DFT results

1. Ru (elemental ruthenium) [P63/mmc, hexagonal], (0001) cleavage through a layer of substitutional Zn on Ru sites, 3.95 Zn per nm² or 1 per 4 primitive cells of the plane, neutral cell, cut between atomic planes 2.13 Å apart: DFT-r2SCAN (remark: r2SCAN probably overstates the clean faces' magnetism) normal traction T_n at rigid opening δ = 2.2 Å 6.71 GPa